Calculated properties

Ge$_{2}$Ni$_{3}$Pt (space group P4mm) was studied in HISS, where its bulk modulus K equals 206 GPa.

Within PET-OMat-S (machine-learned potential), CaNi$_{2}$S$_{12}$Sr$_{7}$ (space group R32) is found to have a bulk modulus K of 47 GPa.

Within SevenNet-l3i5+D3(BJ) (machine-learned potential), BaCaF$_{2}$ (space group R$\bar{3}$m) is found to have a bulk modulus K of 34 GPa.

Cd$_{2}$K$_{2}$O$_{4}$Sr (space group C2/m) was studied in DFT (PBEsol), where its bulk modulus K equals 49 GPa.

RuIr2Co (space group P4/mmm) was studied in DFT (r2SCAN) (remark: doubtful), where its bulk modulus K equals 309 GPa.

Ba$_{3}$BiSn$_{8}$ (space group P3m1) was studied in MACE-MPA-0 (machine-learned potential), where its bulk modulus K equals 35 GPa.

CsCaHF2 (space group P4/mmm) was studied in PET-MAD-S 1.6 (machine-learned potential), where its bulk modulus K equals 41 GPa.

Au$_{2}$BiSr$_{2}$ (space group Cmmm) was studied in PET-OMat-S (machine-learned potential), where its bulk modulus K equals 40 GPa.

Hf2NbVN4 (space group Cm) was studied in DFT (PBEsol), where its bulk modulus K equals 271 GPa.

Within DFT (PBEsol), Na$_{2}$S$_{3}$SeTa$_{2}$ (space group P3m1) is found to have a bulk modulus K of 82 GPa.

Al$_{4}$TaTi (space group Cmcm) was studied in DFT (PBEsol), where its bulk modulus K equals 130 GPa.

Within MACE-MPA-0 (machine-learned potential), Ga$_{2}$OTi$_{6}$ (space group Fm$\bar{3}$m) is found to have a bulk modulus K of 153 GPa.